Simulation summary

Compound & Symmetry & System & Theory & Remark & Result \\
\hline
amorphous SiOCN with 11% H (modelled as Si40O40N18C10H14) & - & one He atom, at one cell's bottleneck, in a ring of 9 Si, 6 N and 3 O atoms, centred 1.66 Å from the nearest atom of the undisturbed glass, closest contact He to H 1.85 Å & r²SCAN+rVV10 & not checked against measurements; the glass is a bond-switching model & barrier to permeation (highest point of the easiest path through the glass, relative to the free gas) 0.22 eV; barrier to diffusion (highest point of the easiest path through the glass, relative to the lowest site) 0.26 eV; zero-point correction to the barrier to permeation 0.04 eV \\
wz-GaN with a cation-site Y concentration of 16.7% & - & (0001) film, biaxial strain ε = +1%, one Ga40Y8N48 quasirandom cell, lowest-lying unconstrained +P to −P path found, 48 f.u. & r²SCAN+rVV10 & - & volume per cation site (at the transition state) 25.07 Å³; c/a ratio (at the transition state) 1.586; calculated band gap (at the transition state) 1.99 eV \\
anatase TiO2 supercell of 8 formula units with 1 Sb substituting for Ti and 1 N for O & - & energetically most favorable arrangement found, no external stress, Cm space group, axes of the anatase parent cell with a ≤ b & DFT-LDA & not checked against measurements; includes local shifts around the defects & mean polar displacement of Ti along a 0.000 Å; mean polar displacement of Ti along b 0.002 Å; mean polar displacement of Ti along c 0.016 Å; ionic polarization from formal charges 2.7 μC/cm² \\
amorphous In-Ga-Zn oxide (In:Ga:Zn = 5:1:3) & - & O atom (bonded to 2 In and 2 Zn at 1.92 to 2.61 Å), defect-free, quenched sample 3 & HSE06 on r²SCAN geometries & such values missed their lab check; a learned potential made the glass & quadrupole coupling C_Q of ¹⁷O 2.09 MHz \\
gas-phase ion-pair formation e⁻ + FeCpH(CO) → FeH(CO)⁺ + Cp⁻ + e⁻ & - & - & PBE0-D3(BJ)//ωB97X-D3(BJ) & not checked against measurements & thermochemical threshold energy at 0 K 9.13 eV \\
amorphous HfO2 with 6.7 OH/nm² & - & tricarbonyl(trimethylenemethane)ruthenium adsorbed on a full inhibitor layer of 3-hexyne (bound by hexyne + H* → C6H11*; 2.5 per nm²), less one molecule per cell,, surface cell area 1.19 nm², p = 10 Pa & transition-state theory on ωB97M-V//r²SCAN+rVV10 & not checked against measurements; one patch of a glass that a learned potential made; with estimated vibrations & log10 of the equilibrium fractional coverage by the intact molecule, ignoring reactions (250 °C) -6.0 \\
Si(100)-(2×1), with one OH and one H on each dimer, and every OH on the same side of the row & - & reaction O-H* + O-Si(SiCl3)Cl2* → (O)2Si(SiCl3)Cl* + HCl (later ligand exchange; following O-H* + Si2Cl6 → O-Si(SiCl3)Cl2* + HCl; the grafted Si is bonded to one O of the surface; SiCl3 = trichlorosilyl), 1.18 nm² cell & ωB97M-V//r²SCAN+rVV10 with a CCSD(T) cluster correction & not checked against measurements; may be largely strain & reaction energy (to the separated products) 0.47 eV; reaction energy (to the adsorbed products, before desorption) 0.65 eV \\
Ru2Si & Pnma & Ru-rich by 0.2 at.% & r²SCAN + transition-state theory with r²SCAN vibrations & this method missed its lab check on diffusion in compounds; a lower path may exist & Arrhenius activation energy at 300 °C of the net-transport (not tracer) diffusivity of Si (along a) 4.64 eV; log10 of the net-transport (not tracer) diffusivity of Si in cm²/s at 100 °C (along a) -59.9; log10 of the net-transport (not tracer) diffusivity of Si in cm²/s at 300 °C (along a) -38.5; log10 of the net-transport (not tracer) diffusivity of Si in cm²/s at 400 °C (along a) -32.5; prefactor of the net-transport (not tracer) diffusivity of Si (along a) 200 cm²/s; activation volume of the net-transport (not tracer) diffusivity of Si (along a) 0.53 atomic volumes \\
ZrO2 & Pca2_1 & rhodium incorporated on the zirconium sublattice (RhZr) & HSE06 hybrid DFT & - & highest stable charge 2 e; lowest stable charge -3 e \\
aqueous-phase attack of the OH⁻ ion that cleaves the Si–N bond of Si(NH2)2F-NHSiH3 (a cluster representing silicon nitride) & - & no further explicit waters, etchant at 1 mol/L, associative path & LC-ωPBE-D3(BJ)/SMD//B3LYP-D4 & this method missed its lab check; with so few waters the separated reactants lie too high, so the etchant seems too reactive & Gibbs energy of the reactant complex relative to the separated reactants (25 °C) 9.3 kJ/mol; Gibbs energy of the first transition state relative to the separated reactants (Si-O forms, 25 °C) 39.0 kJ/mol; Gibbs energy of the intermediate relative to the separated reactants (adduct, 25 °C) -38.4 kJ/mol; Gibbs energy of the second transition state relative to the separated reactants (Si-N breaks and H transfer, 25 °C) 39.3 kJ/mol; Gibbs energy of the product complex relative to the separated reactants (25 °C) -48.0 kJ/mol \\
Ge & - & gold interstitial defect (Au_i), q = +1, no scattering by free electrons or holes & PBEsol (partly with r²SCAN force constants) + T-matrix and Boltzmann transport & the same calculation in r2SCAN missed its lab check on dopants that give free carriers; rough, as it's largely extrapolated to long waves; the host's gap nearly or wholly closes in this functional; rough, as an atom is too loosely held to be harmonic; sensitive to a small gap between the defect's levels & lattice thermal conductivity at 300 K (1e21 defects/cm³) 7.57 W/(m K) \\
amorphous Si3N4 with 4.3 NH2 and 4.3 NH per nm², carrying the product of Ru(tmm)(CO)3 → Ru(tmm)(CO)2* + CO & - & reaction Ru(tmm)(CO)2* + H2 → Ru(tmm)(CO)2(H2) (which leaves the surface), surface cell area 1.16 nm², p = 10 Pa & transition-state theory on optB88-vdW//r²SCAN+rVV10 & not checked against measurements; a higher saddle may lie on the way; its edge-sharing tetrahedra may be unusually reactive; one patch of a glass that a learned potential made; the slab has a lower form & log10 of the net rate per site in s⁻¹, ignoring competing reactions (150 °C) -5.6; log10 of the net rate per site in s⁻¹, ignoring competing reactions (250 °C) -3.7; log10 of the net rate per site in s⁻¹, ignoring competing reactions (350 °C) -2.3; log10 of the net rate per site in s⁻¹, ignoring competing reactions (450 °C) -1.3 \\
gaseous MnI(CO)3⁻ & - & doublet, anion of: tricarbonyliodomanganese & ωB97X-D3(BJ) & - & Mn-I distance 2.555 Å; shortest Mn-C distance (center to ligand) 1.771 Å; longest Mn-C distance (center to ligand) 1.799 Å; smallest C-Mn-C angle 90 degrees; largest C-Mn-C angle 101 degrees; smallest C-Mn-I angle 117 degrees \\
solid Rh(C12H21Si)(C2H4)2 (C12H21Si has SMILES Cc1c(C)c([Si](C)(C)C)[c-](C)c1C) & - & molecular crystal, space group P-1, 2 formula units per primitive cell & r²SCAN-D4//rev-vdW-DF2 & the same calculation in rev-vdW-DF2 missed its lab check on differences between like compounds & static sublimation energy (no vibrations) 103.1 kJ/mol; sublimation enthalpy at 298 K (estimated as the static energy minus 2RT) 98.1 kJ/mol; D4 dispersion part of the static sublimation energy 72.2 kJ/mol \\
InGaZnO4 (amorphous, low density, 5.53 g/cm³) & - & O atom (neighbours Ga at 1.86 Å (which has 4 O), Zn at 1.86 Å (4 O), Ga at 1.90 Å (4 O)), defect-free quenched configuration #6 & HSE06 ΔSCF on r²SCAN geometries & not checked against measurements; a learned potential made the glass & core-level O 1s binding-energy shift (relative to its element's mean in the defect-free film) -0.13 eV \\
clean α-Al2O3(0001) surface & - & ordered monolayer of the amine C12H27N (R-NH2 → RNH2*, R = dodecyl), areal density 2.56 nm⁻², 1-molecule supercell & BEEF-vdW on rev-vdW-DF2 geometries & not checked against measurements & reaction energy per molecule (from the uncoated surface and the gas, negative if favourable) -2.34 eV \\
reaction Ni(Me-amd)* → Ni* + Me-amd* on Si-terminated NiSi2(111) & - & Me-amd: N,N'-dimethylacetamidinate & harmonic transition-state theory on optB88-vdW//rev-vdW-DF2 & the same calculation in rev-vdW-DF2 missed its lab check on barriers; a much lower path may exist & log10 of the forward rate constant in s⁻¹ (200 °C) -0.1; log10 of the forward rate constant in s⁻¹ (300 °C) 2.2; log10 of the forward rate constant in s⁻¹ (400 °C) 3.8; log10 of the backward rate constant in s⁻¹ (300 °C, per site at unit coverages) 6.1 \\
substitutional P on Al sites at the RhAl(110)/O-terminated α-quartz SiO2(0001) coincidence interface & - & solute coverage 1 atom per 1.25 nm², 10:6 coincidence cell, 0° rotation, SiO2 strained 0.9% and -1.1% & r2SCAN meta-GGA & this method missed its lab check; an idealized interface, with no sites tried inside the SiO2; the partner has distorted; the conductor would break within itself first; the fracture surfaces are metastable; the bare oxygen-rich face may have a lower form & Rice-Wang change in the work of separation per solute atom (negative if embrittling) (solute on the RhAl fracture surface) -1.86 eV; change in the work of separation per area (solute on the RhAl fracture surface) -0.24 J/m² \\
(0001) face of alpha-quartz SiO2 bearing 9.7 geminal silanols per square nanometer & - & etch step (*O)Si(OH)3 + H2O(g) + H2O(g) → *OH + H2O(g) + Si(OH)4(g) (H2O breaking the last Si-O back bond, with a second H2O as the proton's relay; once the site has reacted with 1 H2O), supercell cross-section 1.44 nm² & transition-state theory on HSE06-D3(BJ)//r²SCAN+rVV10 with a ωB97M-V cluster correction & r2SCAN+rVV10 missed its lab check on barriers; a higher saddle may lie on the way; the products lie above the transition state & log10 of the rate constant of crossing the barrier in s⁻¹ (from the adsorbed state, 25 °C) -27.1; log10 of the rate constant of crossing the barrier in s⁻¹ (from the adsorbed state, 250 °C) -10.7; log10 of the rate constant of crossing the barrier in s⁻¹ (from the adsorbed state, 600 °C) -2.0 \\
the gas-phase reaction [In(NEtMe)3]2 → 2 In(NEtMe)3 & - & - & a collision-limit estimate on r²SCAN-D4//PBE0-D3(BJ) & not checked against measurements & log10 of an upper bound on the high-pressure rate constant in s⁻¹ (200 °C) 2.3; log10 of an upper bound on the high-pressure rate constant in s⁻¹ (300 °C) 5.7; log10 of an upper bound on the high-pressure rate constant in s⁻¹ (400 °C) 8.1 \\
breakup of surface-bound CH3CH2C into an adsorbed CH3CHC fragment and one hydrogen adatom on the scandium/silicon-terminated (010) face of ScSi (c the shortest axis, b the longest) & - & - & optB88-vdW//rev-vdW-DF2 & the same calculation in rev-vdW-DF2 missed its lab check; the program warned about an electronic state & activation barrier from the adsorbed reactant 0.67 eV \\
B2 AlSc & Pm-3m & - & PBEsol + Boltzmann transport & the same calculation in r2SCAN missed its lab check & phonon-limited resistivity at 295 K 15.3 μΩ cm; phonon-limited resistivity at 373 K 20.0 μΩ cm; phonon-limited resistivity at 673 K 37.9 μΩ cm \\
gaseous AlF3(NHMe2) & - & name: (dimethylamine)trifluoroaluminium & B2GP-PLYP-D3(BJ)//ωB97X-D3(BJ) & not checked against measurements; the ion is at best metastable & anion vertical detachment energy (the anion is in loosely held pieces) 2.49 eV \\
asymmetric 52.2° grain boundary (3 -4 0)/(2 -11 10) (Σ75) in CsCl-type RhAl & - & - & RPBE & not checked against measurements & grain boundary energy 1.45 J/m² \\